Computed values

diamond cubic silicon, $\mathrm{Y_{i}}$, charge +1, spin 1, about C3v symmetry, nucleus: Y with 10 Si at 2.56 to 2.87 Å, part of the defect and with the most spin
functional: r²SCAN on HSE06 geometries
remark: hardly checked against measurements for such a metal; the ground state is unsure; the orbital term is left out, and may be large; the isotropic part lacks core polarization
⁸⁹Y isotropic hyperfine coupling constant: -1.26 MHz
anisotropic ⁸⁹Y hyperfine parameter b (A∥ = a + 2b): 0.49 MHz